Compound	Symmetry	System	Theory	Remark	Result
α-cristobalite SiO2(101) with 4.9 F per nm², then modified (O replaced by 2 F: 3.7 per nm²)	-	recoil ejection of SiF3 from the surface, kick along the outward normal to the group SiF3 as a whole, which has 1 Si-O bond to the surface and whose Si lies 1.02 Å below the highest atom, 1.63 nm² cell at 0 K	DFT (r2SCAN)	-	initial length of the Si–O bond to the surface 1.60 angstrom; mean Si–F bond distance within the group prior to the kick 1.57 angstrom; total Bader charge of the group before recoil 0.81 e; pre-kick Bader charge of the kicked Si 3.27 e; pre-recoil average Bader net charge of the oxygen atoms bonded to it -1.61 e
wurtzite GaN	P63mc	P on N's site next to interstitial Be, charge +2, Cs symmetry	RPBE at r2SCAN's lattice	-	average distance between the defect Be atom and 3 neighboring N atoms 1.713 angstrom
4H-SiC	P63mc	La on C's site, 4H polytype, hexagonal (h) C site, charge +2, 1 unpaired electron, La relaxed off the site, no free-carrier scattering, 1e20 defects/cm³	HSE06 (partly with r2SCAN force constants) + T-matrix and Boltzmann transport	the same calculation in r2SCAN missed its lab check on dopants that give free carriers; the defect's scattering is probably a little low; leaves out scattering by the defect's spin or reorientation; from a small supercell, whose images affect the defect strongly	lattice thermal conductivity perpendicular to the c axis at room temperature 122 W m-1 K-1; κ_L ∥ c at room temperature 110 W m-1 K-1
Mg-Hf co-doped wurtzite AlN with 8.33% Mg and 8.33% Hf on the cation sites	-	(0001) film at -3% biaxial strain, one quasi-random Al40Mg4Hf4N48 cell, uniform polarization reversal through the layered hexagonal structure	HSE06 on r2SCAN+rVV10 geometries	-	computed band gap (at the transition state) 3.23 eV
amorphous InGaZnO4 with 6.9 OH/nm²	-	band of the bend of OH bonded to Ga (mixed with the bend of OH bonded to Ga and Hf; the lower in wavenumber of 2 such; one mode per cell) at the reacting site after the step O-HfCl3* + H2O → O-HfCl2(OH)* + HCl (earlier: HfCl4 binds at O-H and loses Cl as HCl), 1.2 nm² cell	DFT (PBEsol)	not checked against measurements; one small patch, and a learned potential made the glass; other bonds also changed, which the equation doesn't show; the product may have lower forms; rough, from few k-points	per-cell infrared absorption intensity summed over x and y in the surface plane 160 km/mol
gas-phase ligand exchange MoO2(acac)2 + SiH(CH3)3 → MoH(O)2(acac) + Si(CH3)3(OC(CH3)(CHC(CH3)(O)))	-	acac: acetylacetonate	ωB97X-D3(BJ)	-	R_Mo–O (reacting bond in reactant 1) 2.00 angstrom; Mayer's bond order for the reacting molybdenum-oxygen bond in the first-listed reactant 0.95; atomic charge of Mo in the first reactant from Hirshfeld population analysis 0.93 e; length of the reacting Si–H bond in the second reactant 1.49 angstrom; Mayer bond index for the Si-H bond that reacts in the second reactant 0.94; Hirshfeld atomic charge q(Si) in the second reactant 0.36 e
IrO2	P42/mnm	Pt on O's site, rich limits set by the pure elements or spontaneous vacancies, ignoring other compounds	PBEsol on r2SCAN geometries	not checked against measurements	defect formation energy of dissolved Pt, Ir-rich chemical potentials, bulk Pt reference 5.54 eV; defect formation energy of dissolved Pt, O-rich chemical potentials, bulk Pt reference 6.87 eV
hydroxylated monoclinic ZrO2(-111), with 4.5 bridging OH per nm²	-	intact adsorbed Hf(NEtMe)4, coverage 0.75 per nm²	r2SCAN on r2SCAN+rVV10 geometries	at best metastable, as a reacted form is lower; a bond of the surface opens	vacuum level (VL) shift due to the adsorbate, referenced to the adsorbate-free surface -0.14 eV
Al(dmap)Cl2 adsorbed on Al-terminated Ni2Al3(10-11)	-	dmap: 1-dimethylamino-2-propoxide	r2SCAN+rVV10//rev-vdW-DF2	the same calculation in rev-vdW-DF2 missed its lab check on binding energies	ΔG of adsorption at 200 °C and a pressure of 10 Pa, harmonic adsorbate model -0.78 eV; ΔG of adsorption at 300 °C and a pressure of 10 Pa, harmonic adsorbate model -0.50 eV; ΔG of adsorption at 400 °C and a pressure of 10 Pa, harmonic adsorbate model -0.22 eV
interstitial H defect near the a-SiO2/β-Ga2O3 interface with (-201) orientation	-	1.6 Å into the amorphous SiO2 from interface 2, bonded to 1 O at charge +1, bonded to 1 Ga at charge -1	hybrid DFT (HSE06)	one site in one model; not converged with the cell's size; its depth differs with its charge; this method missed its lab check	(+1/-1) charge transition level above the VBM of β-Ga2O3 3.86 eV; transition level below conduction band of β-Ga2O3 (+1/-1) 0.33 eV; thermodynamic charge-state transition energy (+1/-1) measured from the valence band top of amorphous SiO2 4.27 eV; (+1/-1) charge transition level below the CBM of amorphous SiO2 3.20 eV
single Mo adatom on the Al(111) surface whose outermost layer is one-quarter Ag	-	-	r2SCAN+rVV10	functionals disagree on its spin; the added element's arrangement is assumed	minimum adatom–Al distance at the TS of the lowest-barrier hop 2.57 angstrom; h_TS of the easiest hop (zero at the clean surface's outermost atom) 1.96 angstrom; adatom local spin magnetic moment, magnitude, by Hirshfeld analysis at the saddle of the minimum-barrier hop 3.87 μ_B
the gas-phase ligand exchange TaH(CH3)2Cl2 + SiH4 → TaH2(CH3)Cl2 + SiH3CH3	-	-	transition-state theory with Eckart tunneling on ωB97M-V//ωB97X-D3(BJ)	not checked against measurements	common logarithm of the limiting high-pressure reaction probability per collision at 100 °C -18.8; common logarithm of the limiting high-pressure reaction probability per collision at 200 °C -15.9; common logarithm of the limiting high-pressure reaction probability per collision at 300 °C -14.0; common logarithm of the limiting high-pressure reaction probability per collision at 400 °C -12.7
Ge-substituted BP (F-43m, B-site dopant fraction 6.25%, dopant concentration 2.7×10²¹ cm⁻³)	-	periodic array of neutral dopants, at the undoped r2SCAN lattice, no spin-orbit coupling	DFT (r2SCAN)	the same calculation in HSE06 missed its lab check	computed doping-induced change in the separation of the host-like conduction and valence band edges -0.180 eV
2H-WSe2 (space group P63/mmc) doped with 2.0×10²¹ cm⁻³ antimony occupying 6.25% of the selenium sites	-	bulk layered crystal, periodic array of neutral dopants, at the undoped r2SCAN+rVV10 lattice, no spin-orbit coupling	r2SCAN on r2SCAN+rVV10 geometries	not checked against measurements	energy shift of the lowest minority-spin split CBM level relative to the undoped host 0.028 eV; spectral weight (SW) of the lowest-energy minority-spin level arising from CBM splitting 83 %; doping-induced shift of the second-lowest level of the split conduction band edge (minority spin) 0.157 eV; minority-spin spectral weight of the second-lowest CBM sublevel 8 %
aqueous oxidation of the Ge-H bond of GeH2(GeH3)-H (a cluster model of germanium) by H2O2 with F⁻	-	3 further explicit waters, etchant at 1 mol/L, its parts already together, one-step oxidation	ωB97M-V/SMD//B3LYP-D4	this method missed its lab check; probably too high, as this functional overestimates saddles with a long O-O bond	electronic energy of the transition state relative to the separated reactants (Ge-O forms, H-O forms, Ge-H breaks, O-O breaks and H transfer) 132.0 kJ/mol
equilibrium [Ce(H2O)8]³⁺ + C6H6NO6³⁻ ⇌ [Ce(C6H6NO6)(H2O)5] + 3 H2O in aqueous solution	-	ligand, in any protonation state: nitrilotriacetate	PBE0-D3(BJ)/SMD//B3LYP-D4 with 12 explicit outer waters	the same calculation in ωB97M-V/SMD missed its lab check; the method's mean absolute error on like measurements is 3.3 log units	common logarithm of the equilibrium binding constant at 25 °C 16.1
p(2×2) buckled-dimer model of the bare Si0.5Ge0.5(100) surface	-	one impact of a neutral 35 eV Ar atom, incident along the normal, aimed at a point 0.1 Å from the middle of the widest gap between the top atoms, on a line that passes 0.51 Å from Ge 2.9 Å below the top and 1.52 Å from Ge 4.3 Å below the top, slab at 0 K, at the moment of the greatest force on the projectile	RPBE on r2SCAN geometries	not checked against measurements; one trajectory, not a mean	potential energy relative to the slab at rest and the projectile at infinity 21.55 eV
amorphous In-Ga-Zn oxide (In:Ga:Zn = 4:1:1)	-	hydroxyl's O at interstitial H (charge +1)	DFT (r2SCAN)	such values missed their lab check; a learned potential made the glass; some sites aren't minima in HSE06; some sites include a lasting rearrangement of the glass	¹⁷O C_Q magnitude (mean of 30 sites) 5.00 MHz; ¹⁷O NMR quadrupolar coupling magnitude abs(C_Q), lowest of 30 sites 2.88 MHz; greatest magnitude of C_Q = e²qQ/h for ¹⁷O among 30 sites 6.75 MHz; 1σ dispersion in the magnitude of C_Q (e²qQ/h) for ¹⁷O over 30 sites 1.02 MHz; average of abs(C_Q) for oxygen-17 over the 4 sites where it is bound to 2 In 5.28 MHz; ¹⁷O C_Q magnitude (mean of the 4 sites with 2 In and 1 Ga neighbors) 5.14 MHz
Rh(111) (clean)	-	gain peak (mostly the N-H stretch of NH bonded to N and two Rh) in the infrared difference spectrum (after less before, reacting groups only, field normal to the surface, 20 cm-1 line width) of the step N2H4 → NHNH2* + H* (N2H4 dissociates at a bond to H), 1.0 nm² cell	r2SCAN+rVV10	not checked against measurements; the product may have lower forms	infrared intensity per cell of a single line as high as the gain peak 4.1 km/mol
the product complex of the gas-phase ligand exchange Nb(N(CH3)2)5 + AlH(CH3)2 → NbH(N(CH3)2)4 + Al(N(CH3)2)(CH3)2	-	singlet	ωB97X-D3(BJ)	-	Al–N distance (bond formed in the reaction) 1.91 angstrom; Mayer bond order for the aluminum–nitrogen bond established in the course of the reaction 0.63
unmodified nickel (111)	-	ordered monolayer of the thiol C6H6S (R-SH → RS* + ½ H2, R = phenyl), 4.81 molecules per nm², 2 per cell	optB88-vdW on rev-vdW-DF2 geometries	not checked against measurements; noisy by about 0.05 eV	Φ_bare 5.38 eV
gaseous BMe2(OCH2CF3)	-	name: dimethyl(2,2,2-trifluoroethoxy)borane	G0W0@ωB97X-D3(BJ)//ωB97X-D3(BJ)	-	ionisation energy of occupied level 1, counted from the highest, degenerate levels grouped 11.2 eV; ionisation energy of occupied level 2, counted from the highest, degenerate levels grouped 12.1 eV; ionisation energy of occupied level 3, counted from the highest, degenerate levels grouped 12.9 eV; ionisation energy of occupied level 4, counted from the highest, degenerate levels grouped 13.5 eV; ionisation energy of occupied level 5, counted from the highest, degenerate levels grouped 13.9 eV; ionisation energy of occupied level 6, counted from the highest, degenerate levels grouped 14.0 eV
solid La(C13H28N3)(C5H5)2 (C13H28N3 has SMILES CC(C)N=C([N-]C(C)C)N(C(C)C)C(C)C)	-	molecular crystal, space group P21/c, 4 formula units per primitive cell, hypothetical packing copied from the Y analogue	rev-vdW-DF2	-	ρ_calc 1.415 g cm⁻³; unique-axis lattice constant 30.249 angstrom
ZnEt2 adsorbed on GaAs(100)-(2×2), ending in As dimers with one H each	-	coverage 0.78 per nm², intact	r2SCAN+rVV10	not checked against measurements	adsorption energy E_ads (negative = exothermic) -0.73 eV